{"compound": "Al2CO (11-20)", "space_group": "#187", "system": "3.5 Å thick film", "method": "r2SCAN meta-GGA", "ionization potential [eV]": 5.68}
{"compound": "ZrHfO4 (010)", "space_group": "#59", "system": "5.4 Å thick film", "method": "GGA-PBEsol", "remark": "doubtful: it includes the strain energy of another functional's geometry", "surface energy [J/m2]": 1.86}
{"compound": "TiHf2CN2", "space_group": "#156", "system": "Cl_C center, on 1 of 4 sublattice sites", "method": "GGA-PBEsol", "remark": "doubtful", "substitution energy [eV]": 1.83}
{"compound": "cubic HgTe (110)", "space_group": "#216", "system": "11.7 Å thick film", "method": "Stillinger-Weber (force field)", "surface energy [J/m2]": 0.42}